Simulation summary

With r2SCAN, we obtain for Mn2VF6 (space group Pbcn) a mass density of 4.03 g/cm3, an energy relative to competing phases of 7 meV atom⁻¹ and an E_coh per atom of 4.76 eV/atom.